Calculated properties

We ran r²SCAN on InAlP2 (P-4m2) with 3.12% of the P sites occupied by Se (6.8×10²⁰ cm⁻³) (ordered alloy supercell, periodic charge-neutral doping, pristine r2SCAN lattice constants, SOC not included) (remark: not checked against measurements) and found that its rigid-band EF − E_CBM of the pure host at equal electron concentration is 0.264 eV and its rigid-band density of states at the Fermi level of the undoped host at the same electron concentration is 4.8e+21 per eV per cm³.
When aluminum-doped cubic ZnS (space group F-43m), 3.12% Zn-site substitution, 8.0×10²⁰ cm⁻³ (neutral dopants arranged periodically, fixed undoped r2SCAN cell, without spin-orbit interaction) is calculated with TASK on r²SCAN geometries (remark: not checked against measurements; the Fermi level is uncertain; the sampled k-points may miss some valleys), the Fermi level relative to the conduction band minimum is 0.857 eV.
We ran TASK on r²SCAN geometries on MgZnO2 in space group Pmc2₁ doped to 1.3×10²¹ cm⁻³ with Si on the Mg sublattice (6.25% of sites) (ordered alloy supercell, periodic charge-neutral doping, pristine r2SCAN lattice constants, SOC not included) (remark: not checked against measurements) and found that its rigid-band EF − E_CBM of the pure host at equal electron concentration is 1.484 eV and its rigid-band density of states at the Fermi level of the undoped host at the same electron concentration is 3.4e+21 per eV per cm³.
When Zn2SnO4 (P4122) with Ga replacing 6.25% of the Zn atoms, i.e. 1.5×10²¹ Ga atoms per cm³ (periodically repeated neutral dopants, site with 6 O neighbors and point symmetry 2, r2SCAN lattice constants of the pristine host, no SOC) is calculated with TASK on r²SCAN geometries (remark: not checked against measurements; another form is close in energy, and other methods may prefer it), the Fermi level relative to the conduction band minimum is 1.294 eV.
We ran TASK on r²SCAN geometries on MgZnO2 in space group Pmc2₁ doped to 1.3×10²¹ cm⁻³ with Ce on the Mg sublattice (6.25% of sites) (ordered alloy supercell, periodic charge-neutral doping, pristine r2SCAN lattice constants, SOC not included) (remark: not checked against measurements) and found that its rigid-band EF − E_CBM of the pure host at equal electron concentration is 1.021 eV and its rigid-band density of states at the Fermi level of the undoped host at the same electron concentration is 2.3e+21 per eV per cm³.
When zirconium-doped Ga2O3 in the α (R-3c) phase (Zr on 6.25% of Ga sites, 2.6×10²¹ Zr atoms per cm³) (neutral dopants arranged periodically, fixed undoped r2SCAN cell, without spin-orbit interaction) is calculated with LAK on r²SCAN geometries (remark: not checked against measurements; the band is ill-defined, so it's taken as rigid; the Fermi level is uncertain; dopant states pin the Fermi level, so the carrier count is an estimate), the Fermi level relative to the conduction band minimum is 1.648 eV.
We ran HSE06 on r²SCAN geometries on Zn2SnO4 (P4122) with Ga on 12.5% of the Zn sites (3.1×10²¹ cm⁻³) (periodic array of neutral dopants, site beside 6 O, at the undoped r2SCAN lattice, site symmetry 2, no spin-orbit coupling) (remark: not checked against measurements; another form is close in energy, and other methods may prefer it) and found that its rigid-band EF − E_CBM of the pure host at equal electron concentration is 1.938 eV and its rigid-band density of states at the Fermi level of the undoped host at the same electron concentration is 3.4e+21 per eV per cm³.
When ZnTe (F-43m) with I on 1.56% of the Te sites (2.8×10²⁰ cm⁻³) (periodic array of neutral dopants, at the undoped r2SCAN+rVV10 lattice, no spin-orbit coupling) is calculated with TASK on r²SCAN geometries (remark: not checked against measurements; the sampled k-points may miss some valleys), the EF − EC (undoped host with the same number of electrons in jellium) is 0.389 eV.